| Formula | Symmetry | Case | Theory | Remark | Result | measured |
|---|---|---|---|---|---|---|
| orthorhombic AgIrCu$_2$ | Pmmm | - | r2SCAN meta-GGA | - | ρ(300 K) 18.5 micro-ohm cm | - |
| monoclinic dilithium peroxide | C2/m | -1.2% axial strain in the [010] direction | GGA-PBEsol | - | energy relative to the unstrained structure 0.471 meV atom⁻¹; uniaxial tensile stress (negative in compression) -1.100 GPa | - |
| zircon-type titanium orthosilicate | - | - | HSEsol | - | calculated band-gap energy 4.51 eV | - |
| SbS2 | C2/m | -0.5% biaxial strain in the (001) plane | PET-MAD-S 1.6+D3(BJ) (machine-learned potential) | - | frequency of the lowest Γ-point optical mode (negative values denote imaginary frequencies) 53.64 cm⁻¹ | - |
| monoclinic Ca$_2$N$_2$F | C2/c | -1% biaxial strain parallel to (001) | r2SCAN meta-GGA | - | distance from nitrogen to the furthest atom in its first coordination sphere 1.326 angstrom; ε$_⊥$ (normal to the (001) plane) 0.600 % | - |
| hexagonal rubidium monogermanide | P$\bar{6}$2m | - | r2SCAN meta-GGA | without LO-TO splitting | highest optical phonon frequency at Γ 363 cm⁻¹ | - |
| Mg2ZnO3 | I4/mmm | - | evGW0@PBEsol | - | calculated min. direct gap 5.641 eV | - |
| Y4AgZn | P4/mmm | - | HSE06 hybrid DFT | - | density of electronic states g(E) within roughly 0.2 eV on either side of the Fermi level 0.705 states/eV per atom | - |
| trigonal HgSnS$_2$ | P3m1 | +0.5% axial strain in the [11$\bar{2}$0] direction | HSE06 hybrid DFT | doubtful: two programs disagree under PBEsol | calculated band-gap energy 0.52 eV | - |
| cubic cadmium monoxide | Fm$\bar{3}$m | - | HSE06 hybrid DFT | - | calculated band-gap energy 0.89 eV | optical gap = 2.5 eV |
| rhombohedral Ir$_4$SbAs$_3$Se$_4$ | R3 | - | r2SCAN meta-GGA | - | average volume per atom 18.4 Å3/atom | - |
| RhAsS | Pca21 | - | GGA-PBEsol | - | frequency of the lowest Γ-point optical mode (negative values denote imaginary frequencies) 142.0 cm⁻¹; orientation-averaged phonon thermal conductivity at 300 K 33.63 W m⁻¹ K⁻¹; κ$_l$,avg (300 K, no isotope scattering) 33.72 W m⁻¹ K⁻¹ | - |
| monoclinic Al$_4$N$_3$P | Cm | - | GGA-PBEsol | - | bulk modulus K 150 GPa | - |
| monoclinic Ga$_2$PtRh$_3$ | P2/m | - | GGA-PBEsol | without LO-TO splitting | highest optical phonon frequency at Γ 254 cm⁻¹ | - |
| trigonal Sn$_2$HfS$_4$Se$_2$ | P$\bar{3}$m1 | - | optB88-vdW | - | C13 13.01 GPa; C33 33.13 GPa; C44 9.42 GPa; polycrystalline Poisson's ratio ν (Hill average) 0.245 | - |
| orthorhombic Ag$_3$CuSr$_2$Te$_4$ | C222 | - | HSE06 hybrid DFT | - | highest zone-center phonon frequency of the computed cell 134.2 cm⁻¹; mixing enthalpy with respect to I4/mmm SrAg$_2$Te$_2$ and I4/mmm SrCu$_2$Te$_2$ 13.85 meV atom⁻¹ | - |